r2SCAN+rVV10 run on Si(100)-(2×1):H with one H bonded to each Si of every dimer, band of the rock of CH3 bonded to O (mixed with the O-C stretch of CH3 bonded to O; 2 modes per cell) at the reacting site after the step Si-H* + Hf(MeCp)2Me(OMe) → Si-Hf(MeCp)2(OMe)* + CH4, 1.2 nm² surface cell (remark: the product may have lower forms) finished: share of the named motion in the band = 72 %
r2SCAN+rVV10 run on GaN(10-10) with 1 ML NH2 atop surface Ga and 1 ML H atop surface N (one per site), band of the wag of NH2 bonded to Ga (mixed with the rock of NH2 bonded to Ga; the higher in wavenumber of 2 such; one mode per cell) at the reacting site after the step N-H* + HfCl4 → N-HfCl3* + HCl, 1.0 nm² surface cell (remark: the product may have lower forms) finished: share of the named motion in the band = 66 %